With DFT-r2SCAN, we obtain for Nb10CuAg (Cmmm) (2 + 2 superlattice) a density of states within about 0.4 eV of the Fermi energy of 0.965 states/eV per atom. With DFT-HSE06, we obtain for cubic AlV3 (Pm-3n, No. 223) a density of states within about 0.4 eV of the Fermi energy of 1.065 states/eV per atom. With BEEF-vdW, we obtain for NiRuAl3 (Cmmm) (1 + 1 superlattice) a density of states within about 0.4 eV of the Fermi energy of 0.467 states/eV per atom. Calculations on rhombohedral WZrSe4 (R3m, No. 160) (1/1 superlattice) with GFN1-xTB (tight binding) (remark: doubtful: it relaxed to a cell whose proportions differ from the given one's by over 8%) yield a density of states within about 0.4 eV of the Fermi energy of 0.472 states/eV per atom, a G_VRH of 20.09 GPa, an E_VRH of 53.20 GPa, an elastic stiffness c11 of 129.6 GPa, an elastic stiffness c12 of 45.37 GPa and an elastic stiffness c13 of 16.63 GPa. Calculations on orthorhombic InAgAu2 (Pmmn, No. 59) with DFT-PBEsol yield a density of states within about 0.4 eV of the Fermi energy of 0.310 states/eV per atom. With DFT (LDA), we obtain for tetragonal ordered Mg0.5Cd0.5Te (P4/mmm, No. 123) (1/1 superlattice) a density of states within about 0.4 eV of the Fermi energy of 0.319 states/eV per atom. Calculations on rhombohedral PdPtZr3Hf3 (R3, No. 146) (1/1 superlattice) with optB86b-vdW yield a density of states within about 0.4 eV of the Fermi energy of 1.114 states/eV per atom. With SCAN+rVV10, we obtain for monoclinic ordered Ba0.5Sr0.5O4 (P2/m, No. 10) (2/2 superlattice) (remark: doubtful: the cells may differ in a second way, such as a distortion that only some of them made, so their differences needn't come from the stated change) a density of states within about 0.4 eV of the Fermi energy of 0.786 states/eV per atom. With DFT-HSE06, we obtain for NbMoB4 (P6/mmm) (1 + 1 superlattice) a density of states within about 0.4 eV of the Fermi energy of 0.319 states/eV per atom. Calculations on trigonal Al2Pt2LaAg (P-3m1, No. 164) with DFT-PBEsol yield a density of states within about 0.4 eV of the Fermi energy of 0.474 states/eV per atom. Calculations on trigonal ordered V2CSn0.5Ge0.5 (P-3m1, No. 164) (2/2 superlattice) with DFT-r2SCAN yield a density of states within about 0.4 eV of the Fermi energy of 0.682 states/eV per atom. Calculations on Zr3AlC (Pm-3m) with DFT (LDA) (remark: doubtful: the average over energy may be far from the value at the Fermi level itself, and can even change the other way) yield a density of states within about 0.4 eV of the Fermi energy of 0.525 states/eV per atom. With r²SCAN-L, we obtain for tetragonal Ni2ZrGe2 (I4/mmm, No. 139) a density of states within about 0.4 eV of the Fermi energy of 0.652 states/eV per atom. Calculations on hexagonal ordered MnCoSi0.5Ge0.5 (P-6m2, No. 187) (1/1 superlattice) with HSEsol yield a density of states within about 0.4 eV of the Fermi energy of 0.234 states/eV per atom, a spin polarization near the Fermi level of 0.97 % and a maximum local spin moment of 3.680 μB. With DFT (LDA), we obtain for orthorhombic calcium iridate (Cmcm, No. 63) a density of states within about 0.4 eV of the Fermi energy of 0.546 states/eV per atom and a maximum local spin moment of 0.000 μB. Calculations on rhombohedral Ag3Mg3Pt2 (R-3m, No. 166) (1/1 superlattice) with DFT (LDA) yield a density of states within about 0.4 eV of the Fermi energy of 0.361 states/eV per atom.